Compound  Space group  Case  Theory  Remark  Result
Ag2HfSO6  Fm-3m  at p = 2.5 GPa  r2SCANh  -  theoretical minimum direct energy gap 4.060 eV
TiSiSe  P4/nmm  -  r²SCAN  doubtful: it relaxed to a cell whose proportions differ from the given one's by over 8%  modulus of rigidity (Hill average) 48.88 GPa; VRH Young's modulus 113.9 GPa; stiffness matrix element C11 247.1 GPa; stiffness matrix element C12 64.04 GPa; stiffness matrix element C13 31.52 GPa; stiffness matrix element C33 27.37 GPa
Hf2Ag  Cmmm  -  GGA-PBEsol  -  incompressibility 120 GPa
Cd3GeS3Te  Amm2  -4.5% biaxial strain parallel to (001), zero out-of-plane strain  GLLB-SC  -  electron effective mass 0.33 m₀
Sr2CaMgCl8  Cmmm  +2% biaxial strain in the (100) plane  r²SCAN  -  V/N 30 Å^3/atom
Al-Ni-Ru compound Al3NiRu  P3m1  -  PET-OMat-S (machine-learned potential)  -  lowest zone-center optical phonon frequency (negative if imaginary) 182.0 cm^-1
iridium copper carbide (IrCuC4)  Cmmm  in the unit cell of IrCuO4  vdW-DF  -  N(E) within ~0.2 eV of E_F 0.452 states/eV per atom
Mg-Co-Ag compound Mg6Co2Ag  P-3m1  -  LDA  doubtful: it includes the strain energy of another functional's geometry  formation energy per atom 0.1 eV per atom